{"compound": "a-InGaZnO4", "system": "O atom (neighbours Ga at 1.94 Å (which has 3 O), Zn at 1.97 Å (4 O), In at 2.12 Å (5 O), Zn at 2.14 Å (4 O); 3.43 Å from the defect) at an O vacancy holding one H (charge 0; as H on metal; the missing O was bonded to 1 Ga and 2 Zn; nearest metals Ga at 1.9 Å, Zn at 1.9 Å, Zn at 2.2 Å, Zn at 3.4 Å and Ga at 3.8 Å)", "method": "DFT (r2SCAN)", "remark": "a learned potential made the glass; it may ionize in a larger cell; this form is never the stable one in HSE06", "spin-up minus spin-down s-electron count in the atomic PAW sphere [electrons]": 0.013, "on-site p spin magnetisation within the PAW radius [electrons]": 0.052}